Calculated properties

| Crystal | Symmetry | Case | Theory | Remark | Result |
|---|---|---|---|---|---|
| h-BN | P63/mmc | C on N's site next to interstitial H, at the measured lattice, charge 0, atom: B with 2 N at 1.44 Å and 1 C at 1.52 Å, 1.5 Å from the defect | PBEsol ΔSCF on r²SCAN geometries | such values missed their lab check, which had only other elements | E_B(B 1s) − E_B(B 1s, perfect crystal) -0.72 eV |
| zinc-blende gallium monoarsenide | F-43m, No. 216 | Sn–B defect pair (Sn_Ga–B_Ga), charge +1, atom: B with 4 As at 2.16 to 2.17 Å, part of the defect | HSE06 ΔSCF on r²SCAN geometries | such values missed their lab check, which had only other elements; one k-point can split like atoms by about 0.3 eV | B 1s binding energy minus that of boron substituting for gallium in charge state 0 0.26 eV |